CH₂CHNH₂* on Al-terminated Ni₂Al₃(101̄1) by detailed balance with unit sticking on rev-vdW-DF2 (remark: this method missed its lab check on binding energies) => log10 k_des (s⁻¹) at 200 °C -5.3, log10 k_des (s⁻¹) at 300 °C -1.2, log10 k_des (s⁻¹) at 400 °C 1.7
Al(N,N'-diisopropylacetamidinate)(C₂H₅)₂ adsorbed on Al-terminated NiAl(100), iPr-amd: N,N'-diisopropylacetamidinate by detailed balance with unit sticking on r2SCAN+rVV10//rev-vdW-DF2 (remark: the same calculation in rev-vdW-DF2 missed its lab check on binding energies; a bond is so stretched that an adsorbate may be little more than its pieces) => log10 k_des (s⁻¹) at 200 °C -3.5, log10 k_des (s⁻¹) at 300 °C 1.0, log10 k_des (s⁻¹) at 400 °C 4.1
HCHO adsorbed on Ir(100) by detailed balance with unit sticking on rev-vdW-DF2 (remark: this method missed its lab check on binding energies) => log10 k_des (s⁻¹) at 200 °C 1.8, log10 k_des (s⁻¹) at 300 °C 4.5, log10 k_des (s⁻¹) at 400 °C 6.4
CH₃OH on η2-CuAl(001), Al/Cu termination, axes chosen so that b < c < a by detailed balance with unit sticking on r2SCAN+rVV10//rev-vdW-DF2 (remark: the same calculation in rev-vdW-DF2 missed its lab check on binding energies) => log10 k_des (s⁻¹) at 200 °C 5.1, log10 k_des (s⁻¹) at 300 °C 7.0, log10 k_des (s⁻¹) at 400 °C 8.2
AlH₂(acac) fragment on mixed-terminated (Al/Ru) RuAl(110), acac: acetylacetonate by detailed balance with unit sticking on rev-vdW-DF2 (remark: this method missed its lab check on binding energies) => log10 k_des (s⁻¹) at 200 °C -21.6, log10 k_des (s⁻¹) at 300 °C -14.7, log10 k_des (s⁻¹) at 400 °C -10.0
Ti(C₆H₆)₂ on Si/Ti-terminated Ti₅Si₃(0001) by detailed balance with unit sticking on rev-vdW-DF2 (remark: this method missed its lab check on binding energies) => log10 k_des (s⁻¹) at 200 °C -8.5, log10 k_des (s⁻¹) at 300 °C -3.7, log10 k_des (s⁻¹) at 400 °C -0.4
Zr(CH3)2Cp2 adsorbed on Al-terminated D023-ZrAl3(110) by detailed balance with unit sticking on r2SCAN+rVV10//rev-vdW-DF2 (remark: the same calculation in rev-vdW-DF2 missed its lab check on binding energies) => log10 k_des (s⁻¹) at 200 °C 9.9, log10 k_des (s⁻¹) at 300 °C 11.3, log10 k_des (s⁻¹) at 400 °C 12.3
CH₃CCH adsorbed on the Al/Cu-terminated (101) surface of θ-CuAl₂ by detailed balance with unit sticking on optB88-vdW//rev-vdW-DF2 (remark: the same calculation in rev-vdW-DF2 missed its lab check on binding energies) => log10 k_des (s⁻¹) at 200 °C -2.8, log10 k_des (s⁻¹) at 300 °C 0.7, log10 k_des (s⁻¹) at 400 °C 3.1
NH₃ adsorbate on Rh(100) by detailed balance with unit sticking on rev-vdW-DF2 (remark: this method missed its lab check on binding energies) => log10 k_des (s⁻¹) at 200 °C 3.5, log10 k_des (s⁻¹) at 300 °C 5.5, log10 k_des (s⁻¹) at 400 °C 6.8
MoOI₃ on a tetragonal MoSi₂(110) surface terminated by both Mo and Si atoms by detailed balance with unit sticking on RPBE//rev-vdW-DF2 (remark: the same calculation in rev-vdW-DF2 missed its lab check on binding energies) => log10 k_des (s⁻¹) at 200 °C -15.5, log10 k_des (s⁻¹) at 300 °C -9.4, log10 k_des (s⁻¹) at 400 °C -5.2